formula	symmetry	case	functional	lowest optical phonon frequency at Γ (imaginary shown as negative) [cm-1]
Sn$_3$As$_2$SeS$_5$	P1	(010) in-plane biaxial strain of +1%	PET-OMAD-S (machine-learned potential)	29.95
Cr$_3$C	Immm	-	HSE	161.9
CdAu	R-3m	-	r²SCAN	69.27
ordered Ba$_{0.8}$Sr$_{0.2}$Te	I4/mmm	-	r²SCAN	26.85
InTi$_2$Hf$_3$	Cmmm	at p = 3 GPa	r²SCAN	101.9
RhY	P6$_3$/mmc	-	HSE	120.4
CaAl2O4	P21/m	+1.6% biaxial strain in the (001) plane	SevenNet-0 (machine-learned potential)	118.0
HfCdSb	P4/nmm	with the lattice vectors of ZnHfSb	PET-OMat-S (machine-learned potential)	70.22